Computed values

HSE06@PBE predicts that the (001) surface of thenardite (disodium sulfate) (t_film = 9.3 Å) has a calculated band gap of 6.56 eV.